Calculated properties

HSE06 ΔSCF on r2SCAN geometries predicts that a metal with a share of the trapped electrons at an O vacancy holding one H (charge -1; with two electrons trapped on metals) in amorphous InGaZnO_x (In/Ga/Zn molar ratio 5/1/6) (remark: not checked against measurements; a learned potential made the glass; without the cell's charged background, about 0.2 eV higher per unit of positive charge; most sites may ionize in a larger cell; some sites aren't minima in HSE06; some sites include a lasting rearrangement of the glass; most sites are probably less stable than at charge +1) has a core-level In 3d binding-energy shift (relative to its element's mean in the defect-free film, mean over 29 sites where that is In) of -0.40 eV, a core-level In 3d binding-energy shift (relative to its element's mean in the defect-free film, lowest of 29 sites where that is In) of -1.07 eV, a core-level In 3d binding-energy shift (relative to its element's mean in the defect-free film, highest of 29 sites where that is In) of 0.23 eV, a core-level In 3d binding-energy shift (relative to its element's mean in the defect-free film, mean over the 10 sites where it's bonded to 3 O) of -0.34 eV, a core-level In 3d binding-energy shift (relative to its element's mean in the defect-free film, mean over the 5 sites where it's bonded to 3 O and 1 H) of -0.45 eV and a core-level In 3d binding-energy shift (relative to its element's mean in the defect-free film, mean over the 11 sites where it's bonded to 4 O) of -0.45 eV.

r2SCAN ΔSCF gives an In atom (neighbours O at 2.03, 2.14, 2.16, 2.23 and 2.24 Å; nearest metal Ga at 2.95 Å; 2.18 Å from the defect) at an O vacancy (charge +2; the missing O was bonded to 2 In and 1 Ga; nearest metals In at 2.2 Å, Ga at 2.8 Å, In at 3.0 Å, Zn at 3.2 Å and Ga at 3.3 Å) in amorphous InGaZnO_x (In/Ga/Zn molar ratio 1/3/2) (remark: not checked against measurements; a learned potential made the glass; without the cell's charged background, about 0.2 eV higher per unit of positive charge) a core-level In 3d binding-energy shift (relative to its element's mean in the defect-free film) of 0.63 eV.

HSE06 ΔSCF on r2SCAN geometries gives an In atom (with a share of the trapped electrons; neighbours O at 2.15, 2.17, 2.26 and 2.60 Å; nearest metal Zn at 2.61 Å; 3.01 Å from the defect) at interstitial H (charge -1; as a hydroxyl; nearest metals Zn at 2.4 Å, Zn at 2.5 Å, In at 2.7 Å, In at 3.0 Å and Zn at 3.1 Å) in amorphous InGaZnO_x (In/Ga/Zn molar ratio 5/1/3) (remark: not checked against measurements; a learned potential made the glass; it may ionize in a larger cell; metals trap two of the electrons, and in HSE06 such forms are almost never as stable as charge +1; without the cell's charged background, about 0.2 eV higher per unit of positive charge) a core-level In 3d binding-energy shift (relative to its element's mean in the defect-free film) of -1.14 eV.

r2SCAN ΔSCF gives an In atom (with a share of the trapped electrons; neighbours O at 2.08, 2.10, 2.17 and 2.27 Å; nearest metal In at 2.77 Å; 3.09 Å from the defect) at interstitial H (charge -1; as a hydroxyl; nearest metals Zn at 2.4 Å, Zn at 2.5 Å, In at 2.7 Å, In at 2.8 Å and In at 3.0 Å) in amorphous InZnO_x (In/Zn = 2/1) (remark: not checked against measurements; a learned potential made the glass; metals trap two of the electrons, and in HSE06 such forms are almost never as stable as charge +1; includes a lasting rearrangement of the glass; without the cell's charged background, about 0.2 eV higher per unit of positive charge) a core-level In 3d binding-energy shift (relative to its element's mean in the defect-free film) of -0.34 eV.

LAK ΔSCF on r2SCAN geometries gives an In atom (neighbours O at 2.14, 2.14, 2.15, 2.18 and 2.22 Å; nearest metal Ga at 3.03 Å; 2.02 Å from the defect) at an O vacancy (charge +2; the missing O was bonded to 3 In; nearest metals In at 2.0 Å, In at 2.3 Å, In at 2.4 Å, Ga at 3.1 Å and Ga at 3.4 Å) in amorphous InGaZnO_x (In/Ga/Zn molar ratio 3/2/1) (remark: not checked against measurements; a learned potential made the glass; without the cell's charged background, about 0.2 eV higher per unit of positive charge) a core-level In 3d binding-energy shift (relative to its element's mean in the defect-free film) of 0.79 eV.

LAK ΔSCF on r2SCAN geometries gives an In atom (with a share of the trapped electrons; neighbours O at 2.15, 2.24, 2.29 and 2.29 Å; nearest metal In at 2.88 Å; 2.81 Å from the defect) at interstitial H (charge -1; as a hydroxyl; nearest metals In at 2.5 Å, Ga at 2.7 Å, In at 2.8 Å, In at 2.8 Å and In at 3.1 Å) in amorphous InGaO_x (In/Ga = 3/1) (remark: not checked against measurements; a learned potential made the glass; metals trap two of the electrons, and in HSE06 such forms are almost never as stable as charge +1; without the cell's charged background, about 0.2 eV higher per unit of positive charge) a core-level In 3d binding-energy shift (relative to its element's mean in the defect-free film) of -0.43 eV.

HSE06 ΔSCF on r2SCAN geometries gives an In atom (neighbours O at 2.02, 2.14, 2.23 and 2.36 Å; H at 1.75 Å; nearest metal In at 3.16 Å; 1.75 Å from the defect) at an O vacancy with one H 2.1 Å away (charge -1; as H on metal; the missing O was bonded to 3 In; the metals nearest to the vacant site are In at 1.7 Å, In at 1.8 Å, In at 2.2 Å, In at 3.6 Å and In at 3.9 Å) in amorphous InZnO_x (In/Zn = 5/1) (remark: not checked against measurements; a learned potential made the glass; the structure isn't a minimum in HSE06; metals trap two of the electrons, and in HSE06 such forms are almost never as stable as charge +1; without the cell's charged background, about 0.2 eV higher per unit of positive charge) a core-level In 3d binding-energy shift (relative to its element's mean in the defect-free film) of 0.06 eV.

HSE06 ΔSCF on r2SCAN geometries gives an In atom (neighbours O at 2.13, 2.14, 2.14, 2.21 and 2.21 Å; H at 1.92 Å; nearest metal Ga at 3.17 Å; 1.92 Å from the defect) at interstitial H (charge -1; as H on metal; nearest metals In at 1.9 Å, In at 1.9 Å, In at 2.8 Å, Ga at 3.0 Å and Ga at 3.1 Å) in amorphous InGaZnO_x (In/Ga/Zn molar ratio 2/3/1) (remark: not checked against measurements; a learned potential made the glass; usually not the lowest form at this charge; includes a lasting rearrangement of the glass; without the cell's charged background, about 0.2 eV higher per unit of positive charge) a core-level In 3d binding-energy shift (relative to its element's mean in the defect-free film) of -0.56 eV.

HSE06 ΔSCF on r2SCAN geometries gives the metal atom (of those within 4 Å) whose 1s level changes most at an O vacancy (charge +2) in amorphous In-Ga-Zn oxide (In:Ga:Zn = 1:1:4) (remark: not checked against measurements; a learned potential made the glass; without the cell's charged background, about 0.2 eV higher per unit of positive charge; some sites include a lasting rearrangement of the glass) a core-level In 3d binding-energy shift (relative to its element's mean in the defect-free film, mean over 6 sites where that is In) of 0.50 eV, a core-level In 3d binding-energy shift (relative to its element's mean in the defect-free film, lowest of 6 sites where that is In) of 0.27 eV, a core-level In 3d binding-energy shift (relative to its element's mean in the defect-free film, highest of 6 sites where that is In) of 0.72 eV, a core-level Zn 2p binding-energy shift (relative to its element's mean in the defect-free film, mean over 17 sites where that is Zn) of 0.76 eV, a core-level Zn 2p binding-energy shift (relative to its element's mean in the defect-free film, lowest of 17 sites where that is Zn) of -0.16 eV and a core-level Zn 2p binding-energy shift (relative to its element's mean in the defect-free film, highest of 17 sites where that is Zn) of 1.20 eV.

HSE06 ΔSCF on r2SCAN geometries predicts that an In atom (neighbours O at 2.06, 2.06, 2.11, 2.22 and 2.25 Å; nearest metal Zn at 3.11 Å; 2.53 Å from the defect) at interstitial H (charge +1; as a hydroxyl; nearest metals Zn at 2.5 Å, In at 2.5 Å, In at 2.8 Å, In at 2.9 Å and Ga at 2.9 Å) in amorphous InGaZnO_x (In/Ga/Zn molar ratio 3/1/2) (remark: not checked against measurements; a learned potential made the glass; without the cell's charged background, about 0.2 eV higher per unit of positive charge) has a core-level In 3d binding-energy shift (relative to its element's mean in the defect-free film) of 0.63 eV.

HSE06 ΔSCF on r2SCAN geometries gives an In atom (neighbours O at 2.11, 2.11, 2.12, 2.18 and 2.19 Å; nearest metal In at 3.24 Å; 2.35 Å from the defect) at an O vacancy (charge +2; the missing O was bonded to 3 In; nearest metals In at 2.2 Å, In at 2.3 Å, In at 2.4 Å, In at 3.1 Å and In at 3.2 Å) in amorphous In2O3 (remark: not checked against measurements; a learned potential made the glass; without the cell's charged background, about 0.2 eV higher per unit of positive charge) a core-level In 3d binding-energy shift (relative to its element's mean in the defect-free film) of 0.37 eV.

HSE06 ΔSCF on r2SCAN geometries gives a random atom in amorphous InGaZnO_x (In/Ga/Zn molar ratio 2/1/1) (without defects) (remark: not checked against measurements; a learned potential made the glass) a core-level In 3d binding-energy shift (relative to its element's mean in the defect-free film, mean over 16 sites) of -0.04 eV, a core-level In 3d binding-energy shift (relative to its element's mean in the defect-free film, lowest of 16 sites) of -0.62 eV, a core-level In 3d binding-energy shift (relative to its element's mean in the defect-free film, highest of 16 sites) of 0.75 eV, a scatter (1σ) of the core-level In 3d binding-energy shift (over 16 sites) of 0.32 eV, a core-level In 3d binding-energy shift (relative to its element's mean in the defect-free film, mean over the 7 sites where it's bonded to 5 O) of 0.09 eV and a core-level In 3d binding-energy shift (relative to its element's mean in the defect-free film, mean over the 9 sites where it's bonded to 6 O) of -0.14 eV.

r2SCAN ΔSCF predicts that an In atom (neighbours O at 2.00, 2.03, 2.06 and 2.09 Å; nearest metal Ga at 3.23 Å; 2.26 Å from the defect) at an O vacancy (charge +2; the missing O was bonded to 3 In and 1 Ga; nearest metals In at 2.3 Å, Ga at 2.4 Å, In at 2.6 Å, In at 2.8 Å and In at 3.8 Å) in amorphous InGaO_x (In/Ga = 1/1) (remark: not checked against measurements; a learned potential made the glass; without the cell's charged background, about 0.2 eV higher per unit of positive charge) has a core-level In 3d binding-energy shift (relative to its element's mean in the defect-free film) of 0.55 eV.

HSE06 ΔSCF on r2SCAN geometries gives an In atom (with a share of the trapped electrons; neighbours O at 2.07, 2.10 and 2.19 Å; nearest metal In at 2.66 Å; 1.47 Å from the defect) at an O vacancy (charge 0; the missing O was bonded to 3 In; nearest metals In at 1.5 Å, In at 2.3 Å, In at 2.8 Å, In at 3.8 Å and In at 3.9 Å) in amorphous In-Ga-Zn oxide (In:Ga:Zn = 4:1:1) (remark: not checked against measurements; a learned potential made the glass; includes a lasting rearrangement of the glass) a core-level In 3d binding-energy shift (relative to its element's mean in the defect-free film) of -0.07 eV.

LAK ΔSCF on r2SCAN geometries predicts that an In atom (with a share of the trapped electrons; neighbours O at 2.07, 2.16 and 2.23 Å; nearest metal Ga at 2.64 Å; 1.25 Å from the defect) at an O vacancy (charge 0; the missing O was bonded to 1 In, 1 Ga and 1 Zn; nearest metals In at 1.3 Å, Ga at 1.7 Å, Zn at 3.2 Å, In at 3.4 Å and Zn at 3.5 Å) in amorphous In-Ga-Zn oxide (In:Ga:Zn = 1:2:1) (remark: not checked against measurements; a learned potential made the glass; includes a lasting rearrangement of the glass) has a core-level In 3d binding-energy shift (relative to its element's mean in the defect-free film) of 0.23 eV.

LAK ΔSCF on r2SCAN geometries gives an In atom (neighbours O at 2.18, 2.20, 2.21, 2.23 and 2.33 Å; H at 1.89 Å; nearest metal Zn at 2.99 Å; 1.89 Å from the defect) at an O vacancy holding one H (charge +1; as H on metal; the missing O was bonded to 3 In; nearest metals In at 2.1 Å, In at 2.2 Å, In at 2.6 Å, Ga at 2.7 Å and Ga at 3.2 Å) in amorphous InGaZnO_x (In/Ga/Zn molar ratio 2/1/3) (remark: not checked against measurements; a learned potential made the glass; without the cell's charged background, about 0.2 eV higher per unit of positive charge) a core-level In 3d binding-energy shift (relative to its element's mean in the defect-free film) of 0.29 eV.

r2SCAN ΔSCF on HSE06 geometries gives an In atom (bonded to 5 O at 2.05 to 2.36 Å; 3.3 Å from the defect's centre; 0.4 Å into the amorphous In3GaZn2O8 from the interface) at C on O's site with added H (charge +7; 0.6 Å into the amorphous In3GaZn2O8 from the interface) in a stack of a-Al2O3/a-In3GaZn2O8 stack (remark: atoms' shifts narrowly missed their lab check; one small model of the interface; includes a wider rearrangement of the stack; an unsure alignment; atoms move off their sites) a core-level In 3d binding-energy shift (relative to the mean line inside the amorphous In3GaZn2O8 without the defect) of 1.50 eV.

r2SCAN ΔSCF predicts that an In atom (with a share of the trapped electrons; neighbours O at 2.09, 2.16 and 2.17 Å; nearest metal In at 2.82 Å; 1.73 Å from the defect) at an O vacancy holding one H (charge -1; as H on metal; the missing O was bonded to 2 In and 2 Zn; nearest metals In at 1.7 Å, In at 2.1 Å, Zn at 2.3 Å, Zn at 2.3 Å and In at 3.2 Å) in amorphous In-Ga-Zn oxide (In:Ga:Zn = 4:2:3) (remark: not checked against measurements; a learned potential made the glass; metals trap two of the electrons, and in HSE06 such forms are almost never as stable as charge +1; without the cell's charged background, about 0.2 eV higher per unit of positive charge) has a core-level In 3d binding-energy shift (relative to its element's mean in the defect-free film) of -0.26 eV.

r2SCAN ΔSCF gives the (In_Ga + Li_i) complex in wurtzite GaN (charge +1, atom: In with 4 N at 2.10 to 2.12 Å, part of the defect) (remark: such values missed their lab check, which had only other elements) a core-level In 3d binding-energy shift (relative to In on Ga's site at charge 0) of 0.41 eV, an initial-state part of the In 3d shift (relative to In on Ga's site at charge 0) of 0.39 eV and a final-state (screening) part of the In 3d shift (relative to In on Ga's site at charge 0) of 0.02 eV.

HSE06 ΔSCF predicts that an In atom (bonded to 5 O at 2.00 to 2.23 Å; 2.8 Å from the defect's centre; 1.6 Å into the amorphous InGa3Zn2O8 from the interface) at an O vacancy with added 2 H (charge +4; 0.4 Å into the amorphous Al2O3 from the interface) in a stack of a-Al2O3/a-InGa3Zn2O8 stack (remark: atoms' shifts narrowly missed their lab check; one small model of the interface; includes a wider rearrangement of the stack; an unsure alignment; the passivant doesn't stay bonded at the defect) has a core-level In 3d binding-energy shift (relative to the same atom without the defect) of 1.31 eV.

HSE06 ΔSCF on r2SCAN geometries predicts that an In atom (neighbours O at 1.98, 2.05, 2.13 and 2.14 Å; nearest metal Zn at 3.18 Å) in amorphous In-Zn oxide (In:Zn = 1:5) (defect-free, quenched sample 5) (remark: not checked against measurements; a learned potential made the glass) has a core-level In 3d binding-energy shift (relative to its element's mean in the defect-free film) of 0.26 eV.

r2SCAN ΔSCF on HSE06 geometries gives an In atom (bonded to 5 O at 2.04 to 2.32 Å; 3.1 Å from the defect's centre; 0.5 Å into the amorphous InGaZn4O7 from the interface) at an O vacancy (charge +2; 2.0 Å into the amorphous InGaZn4O7 from the interface) in a stack of amorphous HfO2 on amorphous InGaZn4O7 (remark: atoms' shifts narrowly missed their lab check; one small model of the interface; includes a wider rearrangement of the stack; atoms move off their sites) a core-level In 3d binding-energy shift (relative to the mean line inside the amorphous InGaZn4O7 without the defect) of 0.55 eV.

r2SCAN ΔSCF predicts that an In atom (with a share of the trapped electrons; neighbours O at 2.14, 2.21 and 2.22 Å; nearest metal In at 2.86 Å; 5.94 Å from the defect) at interstitial H (charge -1; as a hydroxyl; nearest metals Ga at 2.4 Å, Ga at 2.5 Å, Ga at 2.6 Å, Ga at 3.0 Å and In at 3.1 Å) in amorphous InGaZnO_x (In/Ga/Zn molar ratio 1/4/1) (remark: not checked against measurements; a learned potential made the glass; metals trap two of the electrons, and in HSE06 such forms are almost never as stable as charge +1; without the cell's charged background, about 0.2 eV higher per unit of positive charge) has a core-level In 3d binding-energy shift (relative to its element's mean in the defect-free film) of -0.18 eV.

r2SCAN ΔSCF on HSE06 geometries predicts that an In atom (bonded to 5 O at 2.11 to 2.28 Å and 1 N at 2.36 Å; bonded to the added N; 2.7 Å into the amorphous In3GaZn2O8 from the interface) at N on O's site with added H (charge 0; 2.4 Å into the amorphous In3GaZn2O8 from the interface) in a stack of a-HfO2/a-In3GaZn2O8 stack (remark: atoms' shifts narrowly missed their lab check; one small model of the interface) has a core-level In 3d binding-energy shift (relative to the mean line inside the amorphous In3GaZn2O8 without the defect) of -0.09 eV.

LAK ΔSCF on r2SCAN geometries gives an In atom (neighbours O at 2.05, 2.13, 2.15, 2.28 and 2.29 Å; H at 1.92 Å; nearest metal In at 3.19 Å; 1.92 Å from the defect) at interstitial H (charge -1; as H on metal; nearest metals In at 1.9 Å, In at 2.1 Å, Ga at 2.3 Å, Ga at 2.6 Å and In at 2.8 Å) in amorphous In-Ga-Zn oxide (In:Ga:Zn = 10:1:1) (remark: not checked against measurements; a learned potential made the glass; usually not the lowest form at this charge; without the cell's charged background, about 0.2 eV higher per unit of positive charge) a core-level In 3d binding-energy shift (relative to its element's mean in the defect-free film) of -0.44 eV.

r2SCAN ΔSCF predicts that an In atom (with a share of the trapped electrons; neighbours O at 2.17, 2.23, 2.23 and 2.28 Å; nearest metal In at 3.07 Å; 5.59 Å from the defect) at interstitial H (charge -1; as a hydroxyl; nearest metals In at 2.6 Å, In at 2.6 Å, Ga at 2.8 Å, Ga at 2.9 Å and In at 2.9 Å) in amorphous InGaO_x (In/Ga = 2/1) (remark: not checked against measurements; a learned potential made the glass; it may ionize in a larger cell; metals trap two of the electrons, and in HSE06 such forms are almost never as stable as charge +1; includes a lasting rearrangement of the glass; without the cell's charged background, about 0.2 eV higher per unit of positive charge) has a core-level In 3d binding-energy shift (relative to its element's mean in the defect-free film) of -0.58 eV.

LAK ΔSCF on r2SCAN geometries predicts that an In atom (with a share of the trapped electrons; neighbours O at 2.16, 2.19, 2.24 and 2.27 Å; nearest metal In at 2.84 Å; 2.75 Å from the defect) at interstitial H (charge -1; as a hydroxyl; nearest metals Zn at 2.5 Å, Zn at 2.6 Å, In at 2.7 Å, In at 2.8 Å and In at 3.1 Å) in amorphous InGaZnO_x (In/Ga/Zn molar ratio 1/3/6) (remark: not checked against measurements; a learned potential made the glass; metals trap two of the electrons, and in HSE06 such forms are almost never as stable as charge +1; without the cell's charged background, about 0.2 eV higher per unit of positive charge) has a core-level In 3d binding-energy shift (relative to its element's mean in the defect-free film) of -0.14 eV.

HSE06 ΔSCF on r2SCAN geometries gives a metal with a share of the trapped electrons at an O vacancy (charge 0) in amorphous InZnO_x (In/Zn = 1/1) (remark: not checked against measurements; a learned potential made the glass; some sites may ionize in a larger cell; some sites aren't minima in HSE06; some sites include a lasting rearrangement of the glass) a core-level In 3d binding-energy shift (relative to its element's mean in the defect-free film, mean over the 6 sites where it's bonded to 5 O) of -0.35 eV.

HSE06 ΔSCF on r2SCAN geometries predicts that an In atom (neighbours O at 2.02, 2.06, 2.10, 2.16 and 2.28 Å; nearest metal Ga at 3.11 Å; 2.38 Å from the defect) at an O vacancy (charge +2; the missing O was bonded to 1 In and 2 Ga; nearest metals In at 2.4 Å, Ga at 2.5 Å, Ga at 2.6 Å, Ga at 2.8 Å and Ga at 3.2 Å) in amorphous InGaO_x (In/Ga = 1/2) (remark: not checked against measurements; a learned potential made the glass; includes a lasting rearrangement of the glass; without the cell's charged background, about 0.2 eV higher per unit of positive charge) has a core-level In 3d binding-energy shift (relative to its element's mean in the defect-free film) of -0.15 eV.

r2SCAN ΔSCF gives the Au_In defect in zinc-blende InP (charge -2, atom: In with 4 P at 2.52 to 2.58 Å, 4.1 Å from the defect) (remark: such values missed their lab check, which had only other elements; one k-point can split like atoms by about 0.3 eV) a core-level In 3d binding-energy shift (relative to the perfect crystal) of -0.61 eV, an initial-state part of the In 3d shift (relative to the perfect crystal) of -0.58 eV and a final-state (screening) part of the In 3d shift (relative to the perfect crystal) of -0.03 eV.

LAK ΔSCF on r2SCAN geometries predicts that an In atom (with a share of the trapped electrons; neighbours O at 2.18, 2.21, 2.22 and 2.35 Å; nearest metal Zn at 2.65 Å; 1.7 Å from the defect) at an O vacancy (charge 0; the missing O was bonded to 2 In and 2 Zn; nearest metals In at 1.7 Å, Zn at 2.1 Å, Zn at 2.4 Å, In at 2.6 Å and Zn at 3.2 Å) in amorphous InZnO_x (In/Zn = 1/2) (remark: not checked against measurements; a learned potential made the glass; it may ionize in a larger cell) has a core-level In 3d binding-energy shift (relative to its element's mean in the defect-free film) of -0.35 eV.

r2SCAN ΔSCF gives a metal with a share of the trapped electrons at interstitial H (charge -1; with two electrons trapped on metals) in amorphous InGaZnO_x (In/Ga/Zn molar ratio 2/1/2) (remark: not checked against measurements; a learned potential made the glass; without the cell's charged background, about 0.2 eV higher per unit of positive charge; most sites may ionize in a larger cell; some sites aren't minima in HSE06; most sites include a lasting rearrangement of the glass; most sites are probably less stable than at charge +1) a core-level In 3d binding-energy shift (relative to its element's mean in the defect-free film, mean over 34 sites where that is In) of -0.48 eV, a core-level In 3d binding-energy shift (relative to its element's mean in the defect-free film, lowest of 34 sites where that is In) of -0.95 eV, a core-level In 3d binding-energy shift (relative to its element's mean in the defect-free film, highest of 34 sites where that is In) of 0.05 eV, a core-level In 3d binding-energy shift (relative to its element's mean in the defect-free film, mean over the 8 sites where it's bonded to 3 O) of -0.45 eV, a core-level In 3d binding-energy shift (relative to its element's mean in the defect-free film, mean over the 16 sites where it's bonded to 4 O) of -0.58 eV and a core-level In 3d binding-energy shift (relative to its element's mean in the defect-free film, mean over the 9 sites where it's bonded to 5 O) of -0.32 eV.